Computed values

Within r2SCAN ΔSCF on r2SCAN+rVV10 geometries, a C atom (bonded to 2 H, O and C) of intact adsorbed BuOH on hydroxylated (001) face of anatase-phase TiO<sub>2</sub> bearing 4.7 terminal OH groups per square nanometer (adsorbed at a surface density of 0.78 × 10¹⁴ per cm²) (remark: the real surface's full reconstruction is left out) is found to have a core-level C 1s binding energy (from the vacuum level of the adsorbate-free surface, calibrated to one measured line) of 292.09 eV. A C atom (in C5H7NiO2; bonded to H and 2 C) of the adsorbed product of the step O-H* + Ni(acac)2 → O-Ni(acac)* + Hacac on α-cristobalite SiO<sub>2</sub>(101) with 4.9 Q³ silanols/nm² (adsorbed at a surface density of 0.61 × 10¹⁴ per cm²) was studied in HSE06 ΔSCF on r2SCAN+rVV10 geometries (remark: its lab check passed, but had no case like this; the product may have lower forms), where its core-level C 1s binding energy (from the vacuum level of the adsorbate-free surface, calibrated to one measured line) equals 290.03 eV. A C atom (in C4H10N; bonded to 2 H, N and C; one of 2 alike) of the adsorbed product of the step Ta(NtBu)(NEt2)3 → Ta(NtBu)(NEt2)2* + NEt2* on clean TiN(100) surface (adsorbed at a surface density of 0.86 × 10¹⁴ per cm²) was studied in PBEsol ΔSCF on r2SCAN+rVV10 geometries (remark: its lab check passed, but had no case like this; the product may have lower forms; the hole is probably overscreened in this small cell), where its core-level C 1s binding energy (from the Fermi level, calibrated to one measured line) equals 286.24 eV. Within r2SCAN ΔSCF on r2SCAN+rVV10 geometries, a C atom (in C6H5CoO; bonded to H, 2 C and Co; one of 5 alike) of the adsorbed product of the step CoCp(CO)2 → Co(C5H5)(CO)* + CO* on clean Al(111) (adsorbed at a surface density of 0.91 × 10¹⁴ per cm²) (remark: its lab check passed, but had no case like this; the product may have lower forms; a charge-transfer final state, so the main line may lie higher) is found to have a core-level C 1s binding energy (from the Fermi level, calibrated to one measured line) of 284.97 eV. A C atom (in a molecule with no bond to the surface; bonded to 3 H and O; 7.3 Å above the adsorbate-free surface's top heavy atom) of intact adsorbed Hf(OMe)4 on H_fcc/Ru(0001) at θ_H = 1 (adsorbed at a surface density of 0.99 × 10¹⁴ per cm²) was studied in RPBE ΔSCF on r2SCAN+rVV10 geometries (remark: its lab check passed, but had no case like this; the hole is probably overscreened in this small cell; a charge-transfer final state, so the main line may lie higher), where its core-level C 1s binding energy (from the Fermi level, calibrated to one measured line) equals 287.31 eV. Within PBEsol ΔSCF on r2SCAN+rVV10 geometries, a C atom (bonded to O and 2 C, and to N of the surface) of intact adsorbed hexafluoroacetylacetone (enol) on a-Si<sub>2</sub>N<sub>2</sub>O terminated by NH<sub>2</sub> (1.7 nm⁻²), OH (3.4 nm⁻²) and NH (3.4 nm⁻²) (adsorbed at a surface density of 0.85 × 10¹⁴ per cm²) (remark: its lab check passed, but had no case like this; one small patch, and a learned potential made the glass; the surface is metastable, as it has a lower form; at best metastable, as a reacted form is lower) is found to have a core-level C 1s binding energy (from the vacuum level of the adsorbate-free surface, calibrated to one measured line) of 293.43 eV. Within HSE06 ΔSCF on r2SCAN+rVV10 geometries, a C atom (in C6H18N3Sn; bonded to 3 H and N; one of 6 alike) of the adsorbed product of the step O-H* + Sn(NMe2)4 → O-Sn(NMe2)3* + HNMe2 on hydroxylated m-HfO<sub>2</sub>(-111) termination (per nm²: 2.3 terminal OH, 2.3 μ-OH, 2.3 H<sub>2</sub>O) (adsorbed at a surface density of 0.76 × 10¹⁴ per cm²) (remark: its lab check passed, but had no case like this; the product may have lower forms) is found to have a core-level C 1s binding energy (from the vacuum level of the adsorbate-free surface, calibrated to one measured line) of 289.88 eV. A C atom (in C5H5; bonded to H and 2 C, and to Si of the surface; one of 2 alike) of the adsorbed product of the step MgCp2 → Mg(C5H5)* + C5H5* on bare Si(100) slab with p(2×2) dimer buckling (adsorbed at a surface density of 0.85 × 10¹⁴ per cm²) was studied in HSE06 ΔSCF on r2SCAN+rVV10 geometries (remark: its lab check passed, but had no case like this; the product may have lower forms; less sure, as electrons probably drifted into a level that the hole pulls down), where its core-level C 1s binding energy (from the vacuum level of the adsorbate-free surface, calibrated to one measured line) equals 290.11 eV. A C atom (bonded to H and 2 C, and to Si of the surface) of intact adsorbed Pt(MeCp)Me3 on clean β-Si<sub>3</sub>N<sub>4</sub>(0001) surface (adsorbed at a surface density of 0.67 × 10¹⁴ per cm²) was studied in r2SCAN ΔSCF on r2SCAN+rVV10 geometries (remark: its lab check passed, but had no case like this; the surface is metastable, as it has a lower form; partly dissociated, with a bond stretched by over 18%; at best metastable, as a reacted form is lower), where its core-level C 1s binding energy (from the vacuum level of the adsorbate-free surface, calibrated to one measured line) equals 289.82 eV. A C atom (in C6H18N3Ti; bonded to 3 H and N; one of 6 alike) of the adsorbed product of the step O-H* + Ti(NMe2)4 → O-Ti(NMe2)3* + HNMe2 on 4H-SiC(0001) with each outermost Si capped by one OH (adsorbed at a surface density of 1.02 × 10¹⁴ per cm²) was studied in r2SCAN ΔSCF on r2SCAN+rVV10 geometries (remark: its lab check passed, but had no case like this; an idealized termination; the product may have lower forms), where its core-level C 1s binding energy (from the vacuum level of the adsorbate-free surface, calibrated to one measured line) equals 290.45 eV, its core-level C 1s binding-energy shift (relative to the substrate's own line) equals 2.80 eV, its initial-state part of the C 1s shift (relative to the substrate's own line) equals 1.04 eV and its final-state (screening) part of the C 1s shift (relative to the substrate's own line) equals 1.76 eV. A C atom (in a molecule with no bond to the surface; bonded to 3 H and N; one of 4 alike) of intact adsorbed W(NtBu)2(NMe2)2 on surface-hydroxylated (0001) α-Al<sub>2</sub>O<sub>3</sub> (areal density of bridging OH = 15.3 nm⁻²) (adsorbed at a surface density of 0.73 × 10¹⁴ per cm²) was studied in PBEsol ΔSCF on r2SCAN+rVV10 geometries (remark: its lab check passed, but had no case like this), where its core-level C 1s binding energy (from the vacuum level of the adsorbate-free surface, calibrated to one measured line) equals 289.90 eV. Within PBEsol ΔSCF on r2SCAN+rVV10 geometries, a C atom (in CF; bonded to F, and to 4 W of the surface) of reacted CF3 (split into CF (on W) and 2 × F (on W)) on clean W(110) (adsorbed at a surface density of 0.88 × 10¹⁴ per cm²) (remark: its lab check passed, but had no case like this; other products may be lower) is found to have a core-level C 1s binding energy (from the Fermi level, calibrated to one measured line) of 284.81 eV.